First-principles data

compound  space group  case  theory  remark  energy of cleavage [J m⁻²]
TaS2  R-3m  sheet, 2 layers  r²SCAN+D3(BJ)  -  0.5
ordered Hf0.5Zr0.5S2  No. 10  atomically thin sheet, 2 monolayers  optB88-vdW  -  0.4
In3GaSe4  Cm  sheet, 1 layer  PBE+D3(BJ)  -  0.3
2H β-GaSe  -  atomically thin sheet, 4 monolayers  PBE+D3(BJ)  -  0.3
CdSn3O4  No. 38  atomically thin sheet, layer count 1  PBE+D3(BJ)  -  0.6
CrBr3  R-3  sheet, 2 layers  r²SCAN+rVV10  -  0.2
graphite (C)  No. 194  atomically thin sheet, 5 monolayers  rev-vdW-DF2  -  0.4
Bi2ScSbSe2Te4  Pm  sheet, 1 layer  PBE+D3(BJ)  -  0.4
CdI2-type MgI2  -  atomically thin sheet, layer count 1  DFT (LDA)  -  0.1
GeBi2Te4  No. 160  atomically thin sheet, layer count 1  DFT (LDA)  -  0.3
BiSbTe2Se  No. 160  atomically thin sheet, layer count 1  LDA+SOC  doubtful: it includes the strain energy of another functional's geometry  0.4
GeSSe  No. 156  atomically thin sheet, layer count 1  PET-OMat-S+D3(BJ) (machine-learned potential)  -  0.3
In6Se5S  No. 8  atomically thin sheet, layer count 1  PBE+D3(BJ)  -  0.3
SnSSe  Cm  sheet, 2 layers  SevenNet-l3i5+D3(BJ) (machine-learned potential)  -  0.3
alpha-PtO2  No. 186  atomically thin sheet, layer count 1  PET-OMat-S+D3(BJ) (machine-learned potential)  -  0.5
Ti2Cl3Br3  R3  sheet, 2 layers  PBE+D3(BJ)  -  0.3